Simulation summary

Q: What does r2SCAN meta-GGA give for a single additional W atom in Ti5Si3 (P63/mcm, no. 193) (on a Si site, having kicked out the Si atom)?
A: The μ(W) is 0 μB, the relaxation volume is 17.8 Å³, the d_min(W-Ti) is 2.64 Å and the d_min(W-Si) is 2.83 Å.

Task: estimate the optB86b-vdW on r²SCAN geometries result for vacancy-assisted W migration in IrSi (Pnma, no. 62) (substitutional on the Ir site, paired with an Ir vacancy, b < a < c setting).
Answer: m_W at the TS 0 μB